{"formula": "Ti₄Pd₄Zn", "sg": "I4/mmm", "xc": "r²SCAN", "resistivity times mean free path along worst axis [×10⁻¹⁶ Ω m²]": 20.4}
{"formula": "La₄BiSbN", "sg": "Cmcm", "xc": "r²SCAN+rVV10", "electrons per atom (filled shells, Bi 6p)": 3.7, "band centre from the Fermi level (filled shells, Bi 6p) [eV]": -2.48, "electrons per atom (filled shells, Sb 5s)": 1.5, "band centre from the Fermi level (filled shells, Sb 5s) [eV]": -9.37, "electrons per atom (filled shells, Sb 5p)": 3.7, "band centre from the Fermi level (filled shells, Sb 5p) [eV]": -2.62}
{"formula": "Hf₂Rh₅P", "sg": "Pbam", "xc": "r²SCAN", "mean Bader basin volume (Hf) [Å³]": 11.6, "mean Bader basin volume (Rh) [Å³]": 16.2, "mean Bader basin volume (P) [Å³]": 13.9}
{"formula": "K₃VO₄", "sg": "I4̄2m", "xc": "r²SCAN", "distance to the next valence band [eV]": 0.00}
{"formula": "C₁₂H₈Cl₂N₂O₂Os", "sg": "Pc", "xc": "r²SCAN+rVV10", "volume [Å³/atom]": 12.1}
{"formula": "Ca8Mg2In", "sg": "Imm2", "xc": "r²SCAN", "permittivity at 633 nm (ε1)": -7.9, "permittivity at 633 nm (ε2)": 8.3}
{"formula": "Mn2IrGa", "sg": "P4/mmm", "xc": "r²SCAN", "colour CIELAB (L*)": 77, "colour CIELAB (a*)": 1, "colour CIELAB (b*)": 2, "colour CIELAB (C*)": 2}
{"formula": "ScMgIrPd", "sg": "P4mm", "xc": "r²SCAN", "volume [Å³/atom]": 16.2}
{"formula": "AcBeUN3", "sg": "P21/m", "xc": "HSE", "computed band gap [eV]": 0.00}
{"formula": "YPdSb₂", "sg": "P4/nmm", "xc": "r²SCAN", "field gradient Vzz (Y) [×10²¹ V/m²]": -1.70, "field gradient's asymmetry (Y)": 0.00, "field gradient Vzz (Pd) [×10²¹ V/m²]": 3.16, "field gradient's asymmetry (Pd)": 0.00, "quadrupole coupling size (Pd) [MHz]": 50.4, "highest NQR line (Pd) [MHz]": 15.1}
{"formula": "Mn₂VGe", "sg": "Fm3̄m", "xc": "r²SCAN", "wavelength (dip in reflectance) [nm]": 470, "reflectance (dip in reflectance) [%]": 50}
{"formula": "FrLiMgSe₂", "sg": "I4̄m2", "xc": "r²SCAN+rVV10", "field gradient Vzz (Fr) [×10²¹ V/m²]": -5.54, "field gradient's asymmetry (Fr)": 0.00, "field gradient Vzz (Li) [×10²¹ V/m²]": 0.00, "field gradient Vzz (Mg) [×10²¹ V/m²]": 0.77, "field gradient's asymmetry (Mg)": 0.00, "quadrupole coupling size (Mg) [MHz]": 3.69}